Computed values

transition-state theory on r2SCAN+rVV10 gives the reaction Si-CH3 + HBr → Si-Br + CH4 of one molecule with one Si-CH3 bond in Si22C22O33H66 supercell representing low-k OSG (SiCOH) with one terminal methyl per Si (at one 1.85 Å bond picked for a low product, with the attacked Si bonded to 2 O and 2 C, and the leaving C to 3 H and 1 Si at angles of 111°, 111° and 112° to the bond) (remark: not checked against measurements; the glass is a bond-switching model; may be several orders of magnitude too high; no tunnelling or back reaction) a log10 of the rate constant in s⁻¹ (once the molecule is beside the bond, 25 °C) of -12.0 and a log10 of the rate per bond in s⁻¹ (in equilibrium with the gas at 1 bar, 25 °C) of -13.8.
rev-vdW-DF2 + harmonic transition-state theory predicts that O migration toward the interior of Ti5Si3 at its Si/Ti-terminated (0001) facet (the most weakly bound atom of an adsorbed layer of 4.2 O atoms/nm² (2 per cell), with the others left on the surface, from its most stable site on the surface to that up to 2.15 Å deep) (remark: not checked against measurements; the saddle leads to a state with another adatom moved) has a log10 of the rate constant in s⁻¹ (200 °C) of 0.1, a log10 of the rate constant in s⁻¹ (300 °C) of 2.3 and a log10 of the rate constant in s⁻¹ (400 °C) of 3.9.
rev-vdW-DF2 + harmonic transition-state theory gives P migration toward the interior of NiSi at its Ni/Si-terminated (111) facet (axes b < a < c, 1.3 P atoms/nm², from its most stable site on the surface to that up to 2.15 Å deep) (remark: not checked against measurements; the saddle leads to a state with a displaced host atom) a log10 of the rate constant in s⁻¹ (200 °C) of -24.2, a log10 of the rate constant in s⁻¹ (300 °C) of -17.8 and a log10 of the rate constant in s⁻¹ (400 °C) of -13.3.
r2SCAN+rVV10 + harmonic transition-state theory on rescaled rev-vdW-DF2 geometries and vibrations predicts that outward diffusion of F at the Si/Ti-terminated C54-TiSi2(131) surface (axes a < b < c, the most weakly bound atom of an adsorbed layer of 9.5 F atoms/nm² (7 per cell), with the others left on the surface, from its most stable site up to 2.15 Å deep to that on the surface) (remark: not checked against measurements; metastable, as a structure with a displaced host atom lies over 1 eV lower; rough, as the saddle is mainly a motion of other atoms; the saddle leads to a state with another adatom moved) has a log10 of the rate constant in s⁻¹ (200 °C) of 11.9, a log10 of the rate constant in s⁻¹ (300 °C) of 12.1 and a log10 of the rate constant in s⁻¹ (400 °C) of 12.2.
BEEF-vdW + harmonic transition-state theory on rescaled rev-vdW-DF2 geometries and vibrations predicts that N migration toward the interior of CoSi at its Co/Si-terminated (100) facet (the most weakly bound atom of an adsorbed layer of 5.1 N atoms/nm² (4 per cell), with the others left on the surface, from its most stable site up to 2.15 Å deep to that 2.15 to 4.3 Å deep) (remark: not checked against measurements; magnetic, but relaxed without spin; the saddle leads to a state with another adatom moved) has a log10 of the rate constant in s⁻¹ (200 °C) of -13.2, a log10 of the rate constant in s⁻¹ (300 °C) of -8.6 and a log10 of the rate constant in s⁻¹ (400 °C) of -5.4.
rev-vdW-DF2 + harmonic transition-state theory gives outward diffusion of N at the Ru(10-11) surface (the most weakly bound atom of an adsorbed layer of 10.6 N atoms/nm² (7 per cell), with the others left on the surface, from its most stable site up to 2.15 Å deep to that on the surface) (remark: not checked against measurements; the highest saddle may be that of a move along the surface) a log10 of the rate constant in s⁻¹ (200 °C) of 0.7, a log10 of the rate constant in s⁻¹ (300 °C) of 2.9 and a log10 of the rate constant in s⁻¹ (400 °C) of 4.4.
r2SCAN+rVV10 + harmonic transition-state theory on rescaled rev-vdW-DF2 geometries and vibrations gives inward migration of S at the TaSi2(10-12) surface with Si termination (1.0 S atoms/nm², from its most stable site on the surface to that up to 2.15 Å deep) (remark: not checked against measurements; a lower route may have been missed) a log10 of the rate constant in s⁻¹ (200 °C) of -55.9, a log10 of the rate constant in s⁻¹ (300 °C) of -43.9 and a log10 of the rate constant in s⁻¹ (400 °C) of -35.5.
rev-vdW-DF2 + harmonic transition-state theory predicts that near-surface H out-diffusion in W(100) (1.2 H atoms/nm², from its most stable site 2.15 to 4.3 Å deep to that up to 2.15 Å deep, no tunneling) (remark: this method missed its lab check) has a log10 of the rate constant in s⁻¹ (200 °C) of 9.8, a log10 of the rate constant in s⁻¹ (300 °C) of 10.4 and a log10 of the rate constant in s⁻¹ (400 °C) of 10.9.
r2SCAN+rVV10 + harmonic transition-state theory on rescaled rev-vdW-DF2 geometries and vibrations gives inward fluorine diffusion at MoSi2(112) (tetragonal phase, Si-terminated) (the most weakly bound atom of an adsorbed layer of 9.7 F atoms/nm² (8 per cell), with the others left on the surface, from its most stable site on the surface to that up to 2.15 Å deep) (remark: not checked against measurements; a whole plane shifted sideways, so it may depend on the slab's size; a lower route may have been missed; rough, as the saddle is mainly a motion of other atoms) a log10 of the rate constant in s⁻¹ (200 °C) of -56.4, a log10 of the rate constant in s⁻¹ (300 °C) of -44.3 and a log10 of the rate constant in s⁻¹ (400 °C) of -35.9.
transition-state theory on r2SCAN+rVV10 predicts that the reaction Si-O + H2 → Si-H + H-O of one molecule with one Si-O bond in MgSiO3 in non-crystalline form (at one 1.68 Å bond picked as typical, with the attacked Si bonded to 4 O, and the leaving O to 2 Si and 1 Mg at angles of 90° and 154° to the bond) (remark: not checked against measurements; a learned potential made the glass; may be several orders of magnitude too high; the search is unsure in glasses with a metal; no tunnelling or back reaction) has a log10 of the rate constant in s⁻¹ (once the molecule is beside the bond, 25 °C) of -31.5 and a log10 of the rate per bond in s⁻¹ (in equilibrium with the gas at 1 bar, 25 °C) of -36.7.
BEEF-vdW + harmonic transition-state theory on rescaled rev-vdW-DF2 geometries and vibrations predicts that inward diffusion of H at the Al-terminated NiAl(100) surface (the most weakly bound atom of an adsorbed layer of 10.6 H atoms/nm² (7 per cell), with the others left on the surface, from its most stable site up to 2.15 Å deep to that 2.15 to 4.3 Å deep, no tunneling) (remark: not checked against measurements) has a log10 of the rate constant in s⁻¹ (200 °C) of 4.5, a log10 of the rate constant in s⁻¹ (300 °C) of 6.0 and a log10 of the rate constant in s⁻¹ (400 °C) of 7.1.
r2SCAN+rVV10 + harmonic transition-state theory on rescaled rev-vdW-DF2 geometries and vibrations gives inward diffusion of N at the Mo(100) surface (the most weakly bound atom of an adsorbed layer of 5.0 N atoms/nm² (4 per cell), with the others left on the surface, from its most stable site up to 2.15 Å deep to that 2.15 to 4.3 Å deep) (remark: not checked against measurements) a log10 of the rate constant in s⁻¹ (200 °C) of -7.1, a log10 of the rate constant in s⁻¹ (300 °C) of -3.6 and a log10 of the rate constant in s⁻¹ (400 °C) of -1.1.
transition-state theory on r2SCAN+rVV10 predicts that the reaction Si-O + HBr → Si-Br + H-O of one molecule with one Si-O bond in a-SiOC (9 at.% C, H-free, Si42C10O64 supercell) (at one 1.63 Å bond picked as typical, with the attacked Si bonded to 4 O, and the leaving O to 2 Si at an angle of 134° to the bond) (remark: not checked against measurements; the glass is a bond-switching model; may be several orders of magnitude too high; the attacked bond doesn't fully break; no tunnelling or back reaction) has a log10 of the rate constant in s⁻¹ (once the molecule is beside the bond, 25 °C) of -27.9 and a log10 of the rate per bond in s⁻¹ (in equilibrium with the gas at 1 bar, 25 °C) of -28.9.
transition-state theory on r2SCAN+rVV10 gives the reaction Zn-O + H2 → Zn-H + H-O of one molecule with one Zn-O bond in InGaZnO4 in non-crystalline form (at one 2.06 Å bond picked as typical, with the attacked Zn bonded to 5 O, and the leaving O to 2 Zn and 2 In at angles of 84°, 115° and 138° to the bond) (remark: not checked against measurements; a learned potential made the glass; the search is unsure in glasses with a metal; reducing the cations instead may be far more favourable; no tunnelling or back reaction) a log10 of the rate constant in s⁻¹ (once the molecule is beside the bond, 400 °C) of 5.8, a log10 of the rate per bond in s⁻¹ (in equilibrium with the gas at 1 bar, 400 °C) of -5.0, a log10 of the rate constant in s⁻¹ (once the molecule is beside the bond, 900 °C) of 8.6 and a log10 of the rate per bond in s⁻¹ (in equilibrium with the gas at 1 bar, 900 °C) of -0.2.
transition-state theory on r2SCAN+rVV10 gives the reaction Nb-O + CH3OH → Nb-OCH3 + H-O of one molecule with one Nb-O bond in amorphous Nb2O5 (at one 2.15 Å bond picked as typical, with the attacked Nb bonded to 6 O, and the leaving O to 3 Nb at angles of 118° and 131° to the bond) (remark: not checked against measurements; a learned potential made the glass; other bonds change too; the search is unsure in glasses with a metal; includes the molecule's move from another atom, where it may react more easily; the attacked bond doesn't fully break; no tunnelling or back reaction) a log10 of the rate constant in s⁻¹ (once the molecule is beside the bond, 400 °C) of 2.5 and a log10 of the rate constant in s⁻¹ (once the molecule is beside the bond, 900 °C) of 7.0.
r2SCAN+rVV10 + harmonic transition-state theory on rescaled rev-vdW-DF2 geometries and vibrations gives outward diffusion of N at the Si-terminated IrSi(011) surface (axes b < a < c, the most weakly bound atom of an adsorbed layer of 5.1 N atoms/nm² (4 per cell), with the others left on the surface, from its most stable site up to 2.15 Å deep to that on the surface) (remark: not checked against measurements; the layer reconstructs the surface, and other reconstructions may be lower; a whole plane shifted sideways, so it may depend on the slab's size; metastable, as a structure with another adatom moved lies lower; the saddle leads to a state with another adatom moved) a log10 of the rate constant in s⁻¹ (200 °C) of -3.2, a log10 of the rate constant in s⁻¹ (300 °C) of -0.4 and a log10 of the rate constant in s⁻¹ (400 °C) of 1.6.